formula; case; theory; remark; result
2H-MoS2 (P63/mmc) with Fe on 4.17% of the Mo sites (7.7×10²⁰ cm⁻³); bulk layered crystal, periodic array of neutral dopants, at the undoped r2SCAN+rVV10 lattice, site symmetry mm2, no spin-orbit coupling; TASK on r2SCAN+rVV10 geometries; "not checked against measurements; another form is close in energy, and other methods may prefer it"; "total moment μ_tot per dopant 2 μ_B; Fe magnetic moment 2.07 μ_B; magnetic moment μ_NN on the neighbors of Fe -0.27 μ_B"
Cd_B-doped cubic BN (F-43m) at 6.25% B-site occupancy (5.3×10^21 cm^-3); regularly spaced neutral dopants, constrained to the pristine r2SCAN cell, no SO coupling; LAK on r2SCAN geometries; "not checked against measurements; its carriers are neither clearly free nor bound"; "total moment μ_tot per dopant 0.99 μ_B; Cd magnetic moment 0.14 μ_B; magnetic moment μ_NN on the neighbors of Cd 0.48 μ_B"
2H-WS2 (space group P63/mmc) with F replacing 2.08% of the S atoms (7.7×10²⁰ cm⁻³); bulk layered host, neutral dopants in periodic supercell geometry, lattice held at undoped r2SCAN+rVV10 values, site sym. m, w/o SOC; LAK on r2SCAN+rVV10 geometries; "not checked against measurements; another form is close in energy, and other methods may prefer it"; "total moment μ_tot per dopant 1 μ_B; F magnetic moment 0.05 μ_B; magnetic moment μ_NN on the neighbors of F 0.76 μ_B"
3C-SiC (F-43m) containing 1.5×10²¹ cm⁻³ of substitutional Be_C (3.12% of the C sublattice); neutral dopants in a periodic supercell, lattice constants fixed at the undoped r2SCAN values, -42m site symmetry, without SOC; LAK on r2SCAN geometries; "not checked against measurements; another form is close in energy, and other methods may prefer it"; "total moment μ_tot per dopant 2 μ_B; Be magnetic moment 0.43 μ_B; magnetic moment μ_NN on the neighbors of Be 0.40 μ_B"
GaN (P63mc) with Pb on 6.25% of the Ga sites (2.7×10²¹ cm⁻³); periodic array of neutral dopants, at the undoped r2SCAN lattice, no spin-orbit coupling; HSE06 on r2SCAN geometries; "not checked against measurements; unreliable, as the coarse k-mesh may polarize the carriers falsely; its carriers are neither clearly free nor bound"; "total moment μ_tot per dopant 0.82 μ_B; Pb magnetic moment 0.19 μ_B; magnetic moment μ_NN on the neighbors of Pb 0.49 μ_B"
Nb-doped InGaZnO4 (R3m, 6.25% of In sites, 7.7×10²⁰ cm⁻³); layered crystal, Ga and Zn never sharing a layer, neutral dopant supercell, cell not relaxed after doping (undoped r2SCAN lattice), 3m site, no spin-orbit; LAK on r2SCAN geometries; "not checked against measurements; another form is close in energy, and other methods may prefer it"; "total moment μ_tot per dopant 0.97 μ_B; Nb magnetic moment 0.78 μ_B; magnetic moment μ_NN on the neighbors of Nb 0.00 μ_B"
γ-InSe in space group R3m with Cl on 6.25% of its Se sites, N(Cl) = 1.1×10²¹ cm⁻³; bulk layered compound, periodically repeated neutral dopant, 3-fold In-coordinated site in the top half of its layer along z, undoped r2SCAN+rVV10 lattice parameters, scalar-relativistic; LAK on r2SCAN+rVV10 geometries; not checked against measurements; "total moment μ_tot per dopant 0.59 μ_B; Cl magnetic moment 0.07 μ_B; magnetic moment μ_NN on the neighbors of Cl 0.16 μ_B"
GaN (P63mc) with Pb on 1.39% of the Ga sites (6.1×10²⁰ cm⁻³); periodic array of neutral dopants, at the undoped r2SCAN lattice, no spin-orbit coupling; TASK on r2SCAN geometries; not checked against measurements; "total moment μ_tot per dopant 1 μ_B; Pb magnetic moment 0.23 μ_B; magnetic moment μ_NN on the neighbors of Pb 0.64 μ_B"
2H-MoS2 (space group P63/mmc) with F replacing 1% of the S atoms (3.7×10²⁰ cm⁻³); bulk layered host, neutral dopants in periodic supercell geometry, lattice held at undoped r2SCAN+rVV10 values, site sym. m, w/o SOC; TASK on r2SCAN+rVV10 geometries; "not checked against measurements; another form is close in energy, and other methods may prefer it"; "total moment μ_tot per dopant 1 μ_B; F magnetic moment 0.04 μ_B; magnetic moment μ_NN on the neighbors of F 0.95 μ_B"